Formula  Space group  System  Method  Remark  Result
Ti2HfN3  P4/nmm, no. 129  neutral Hf monovacancy, 48-site supercell  DFT (PBEsol)  -  DOS within ~0.4 eV of E_F 0.354 states/eV per atom
Li2BaAs2  I4/mmm  Mg substituting for Li, 1 in 18  HISS  -  maximum site-projected spin moment 0.043 Bohr magnetons
wolframite-type TaScO4  P2/c, no. 13  Sc-site Au, 1 in every 4 substituted  r2SCAN meta-GGA  -  substitutional energy 11.34 eV
IrCo5V5Ti  Cm, no. 8  -  PET-OMat-S (machine-learned potential)  -  bulk elastic modulus 186 GPa
YGe2NbO6  Amm2  (010) surface, 9.3 Å film  DFT (PBEsol)  -  computed electronic band gap 2.75 eV
AlIn3As3Sb  Pmm2, no. 25  neutral Al antisite on the Sb site, vs. pure elements, 32 atoms/cell  MACE-MPA-0 (machine-learned potential)  -  defect formation energy 1.35 eV
SnHfSi2O7  C2  -  r2SCAN0  -  computed maximum gap around the Fermi energy 5.105 eV; computed E_gap (HOMO-LUMO) 5.105 eV
UNa2O3  C2/m, no. 12  -  optB86b-vdW+U+SOC  doubtful  computed electronic band gap 0.00 eV
Cs2RuCl2Br4  I4/mmm  neutral H interstitial, 36-atom cell  HSE06 hybrid DFT  -  cell spin magnetic moment 7 Bohr magnetons; maximum site-projected spin moment 1.648 Bohr magnetons
Cu7Ni2  P-62m, no. 189  neutral Cu antisite on the Ni site, 27-site supercell  r2SCAN meta-GGA  -  DOS within ~0.4 eV of E_F 0.541 states/eV per atom
In2NAs  P1, no. 1  neutral interstitial F, vs. pure elements, 24 atoms/cell  vdW-DF2  doubtful: it includes the strain energy of another functional's geometry  defect formation energy -2.66 eV
Ag5Al2  R-3m  (10-11) surface, 7.5 Å film  r2SCAN meta-GGA  doubtful: the cells may differ in a second way, such as a distortion that only some of them made, so their differences needn't come from the stated change  DOS within ~0.2 eV of E_F 0.384 states/eV per atom
Ti2NaCl6  P-31m, no. 162  neutral Na antisite on the Ti site, 27-site supercell  evGW@r2SCAN  -  computed maximum gap around the Fermi energy 3.862 eV
MnSb2S4  P-1  Br substituting for S (site 2 of 4), 1 in 16  r2SCAN+rVV10  not the ground state; doubtful: the moment doesn't fit the electron count, so bands are partly filled on this k-mesh  cell spin magnetic moment 20.33 Bohr magnetons; maximum site-projected spin moment 4.458 Bohr magnetons
TlAt (001)  Fm-3m, no. 225  10.5-Å-thick slab  HLE17  -  computed electronic band gap 2.98 eV
Ag4HgGe2S7  Cc  Mn substituting for Ag (site 2 of 4), 1 in 8  OFR2  doubtful: the moment doesn't fit the electron count, so bands are partly filled on this k-mesh  cell spin magnetic moment 4.111 Bohr magnetons; maximum site-projected spin moment 4.152 Bohr magnetons
YBaB12  Fm-3m, no. 225  neutral B monovacancy, 56-site supercell  r2SCAN meta-GGA  -  DOS within ~0.4 eV of E_F 0.094 states/eV per atom
Sc2MgN (11-20)  P63/mmc, no. 194  4.8-Å-thick slab  r2SCAN meta-GGA  -  avg. NN distance r_NN 2.325 Å; z_max − z_min of the slab's atomic positions 3.201 Å; minimum nearest-neighbour distance 2.026 Å
Ru5Rh  Cm  (010) surface, 5.4 Å film  DFT (PBEsol)  -  E_surf 3.67 J m⁻²
Ga12PdY4  Im-3m, no. 229  neutral Y monovacancy, vs. pure elements, 34 atoms/cell  SevenNet-l3i5 (machine-learned potential)  -  defect formation energy 2.73 eV
TiRuFeAl  F-43m  (110) surface, 8.4 Å film  DFT (PBEsol)  -  avg. NN distance r_NN 2.492 Å; z_max − z_min of the slab's atomic positions 6.457 Å; minimum nearest-neighbour distance 2.450 Å
NbTaTi2C3 (11-20)  R3m, no. 160  7.7-Å-thick slab  r2SCAN+SOC  -  DOS within ~0.2 eV of E_F 0.483 states/eV per atom
Mg4Rh5Ge  P4/mmm  (110) surface, 4.3 Å film  BLYP  -  E_vac − E_F 3.35 eV
Zn2Cd4Se5Te  P3m1, no. 156  neutral Zn antisite on the Cd site (site 3 of 4), vs. pure elements, 36 atoms/cell  optB86b-vdW  doubtful: it includes the strain energy of another functional's geometry  defect formation energy -0.32 eV